Computed values

1. BaSc2FeO6 (R-3): LDA density of states within about 0.2 eV of the Fermi level 0.550 states/eV per atom, spin polarisation near the Fermi level -100 %, largest spin moment on one atom 1.701 μB
2. orthorhombic Ti2VPt (Ama2): r2SCAN density of states within about 0.2 eV of the Fermi level 0.805 states/eV per atom